Simulation summary

1. bare TiN(100), surface Ti atom (bonded to 5 N, and to C of the adsorbate; 0.1 Å above the adsorbate-free surface's top heavy atom) beside the adsorbed product of the step AlMe3 → AlMe2* + Me*, coverage 0.86 per nm²: r2SCAN ΔSCF on r2SCAN+rVV10 geometries (remark: its lab check passed, but had no case like this; the program warned about the relaxation's electronic state; its calibration, in a metal, may not carry over; the product may have lower forms) binding energy of the Ti 2p3/2 photoemission line (zero at the Fermi level, calibrated using one measured line) 455.12 eV
2. hydroxyl-covered anatase TiO2(001) with a terminal OH density of 4.7 × 10¹⁴ cm⁻², surface Ti atom (bonded to 6 O; 1.6 Å below the adsorbate-free surface's top heavy atom) beside reacted MeSO3H (split into CH3O3S (on Ti) and H (on O)), 0.78 nm⁻² coverage: HSE06 ΔSCF on r2SCAN+rVV10 geometries (remark: its lab check passed, but had no case like this; the real surface's full reconstruction is left out; its calibration, in a metal, may not carry over; other products may be lower; less sure for a transition metal in a compound) Ti 2p3/2 BE (vs. E_vac of the adsorbate-free surface, one-point calibration to experiment) 463.60 eV